First-principles data

crystal	symmetry	system	method	remark	result
NiAs-type NbS	-	-0.75% uniaxial strain along [11-20]	LDA	-	density of states within about 0.2 eV of the Fermi level 0.687 states/eV per atom; mean Fermi velocity 5.058 10⁵ m/s
Hf₃B₄	Immm, No. 71	at 10 GPa	r²SCAN+SOC	-	density of states within about 0.2 eV of the Fermi level 0.325 states/eV per atom
nickeline (NiAs)	P6₃/mmc, No. 194	+2.25% biaxial strain in the (0001) plane	GGA-PBEsol	-	density of states within about 0.2 eV of the Fermi level 0.627 states/eV per atom; mean Fermi velocity 5.158 10⁵ m/s; energy relative to the unstrained cell 10.01 meV/atom; mean in-plane stress, positive in tension 5.086 GPa
WRh3	Pm-3m	-	WC	-	density of states within about 0.2 eV of the Fermi level 0.734 states/eV per atom; mean Fermi velocity 3.896 10⁵ m/s
ordered Pd₂Ge₀.₅Si₀.₅	P4/mmm, No. 123	-	r²SCAN	-	density of states within about 0.2 eV of the Fermi level 0.325 states/eV per atom
InRuLa₃	Fmmm, No. 69	-	GGA-PBEsol	-	density of states within about 0.2 eV of the Fermi level 0.797 states/eV per atom
InAg₂Au₂	C2/c, No. 15	-	TASK	-	density of states within about 0.2 eV of the Fermi level 0.287 states/eV per atom
Ti₃SbO₂	P3̄m1, No. 164	at 12 GPa	WC	-	density of states within about 0.2 eV of the Fermi level 0.778 states/eV per atom
BaLaMn2S5	P4/mmm	+1.5% biaxial strain in the (001) plane	LDA	-	density of states within about 0.2 eV of the Fermi level 0.483 states/eV per atom; spin polarisation near the Fermi level -25.40 %; largest spin moment on one atom 2.882 μB; magnetocrystalline anisotropy (positive for an easy axis) -0.019 meV/atom; magnetocrystalline anisotropy per volume (positive for an easy axis) -0.151 MJ/m³; orbital moment of the most magnetic element 0.022 μB
MnMo₂Zr	F4̄3m, No. 216	on the lattice of TiMo2Mn	r²SCAN	-	density of states within about 0.2 eV of the Fermi level 0.500 states/eV per atom; mean Fermi velocity 5.351 10⁵ m/s; spin polarisation near the Fermi level -44.32 %; largest spin moment on one atom 1.132 μB
Al₃Au₂IrHf₃	P6̄2m, No. 189	at 12 GPa	GGA-PBEsol	-	density of states within about 0.2 eV of the Fermi level 0.453 states/eV per atom
FeNb₆Sb₂	P6̄2m, No. 189	on the lattice of Nb6FeBi2	OFR2	-	density of states within about 0.2 eV of the Fermi level 0.735 states/eV per atom
Al₂Pd	Fm3̄m, No. 225	-1.5% biaxial strain in the (110) plane	HSE12s	-	density of states within about 0.2 eV of the Fermi level 0.326 states/eV per atom; mean Fermi velocity 12.37 10⁵ m/s; energy relative to the unstrained cell 4.898 meV/atom; mean in-plane stress, positive in tension -2.993 GPa
Ni₅Nb	F4̄3m, No. 216	at 6 GPa	LDA	-	density of states within about 0.2 eV of the Fermi level 0.727 states/eV per atom
Nb₃B₄	Immm, No. 71	-	OFR2	-	density of states within about 0.2 eV of the Fermi level 0.291 states/eV per atom
Nb₄Cr	I4/m, No. 87	-	GGA-PBEsol	-	density of states within about 0.2 eV of the Fermi level 1.233 states/eV per atom
ordered W₀.₅Mo₀.₅Co	P4/mmm, No. 123	-	LDA	-	density of states within about 0.2 eV of the Fermi level 0.637 states/eV per atom; mean Fermi velocity 4.889 10⁵ m/s
ZnGeN₂	R3̄m, No. 166	-	GGA-PBEsol	doubtful: two programs disagree under PBEsol	density of states within about 0.2 eV of the Fermi level 0.247 states/eV per atom
Ag₄Pd₃Mn	Immm, No. 71	-	r²SCAN	-	density of states within about 0.2 eV of the Fermi level 0.294 states/eV per atom; spin polarisation near the Fermi level -12.98 %; largest spin moment on one atom 4.247 μB
AuVTi₂	P4₂/mmc, No. 131	-	r²SCAN	-	density of states within about 0.2 eV of the Fermi level 0.767 states/eV per atom
Ru9Mo	P-6m2	-	N12	-	density of states within about 0.2 eV of the Fermi level 0.878 states/eV per atom
Au5Sn	R32	-	r²SCAN	doubtful: the k-mesh, or the interpolation on it, may be too coarse	density of states within about 0.2 eV of the Fermi level 0.266 states/eV per atom
ScHf₂N	P6₃/mmc, No. 194	-	PBEsol+SOC	-	density of states within about 0.2 eV of the Fermi level 0.971 states/eV per atom
NiCo₂Ti₃Si₃	P3m1, No. 156	on the lattice of Hf3Co2NiSi3	BEEF-vdW	-	density of states within about 0.2 eV of the Fermi level 0.524 states/eV per atom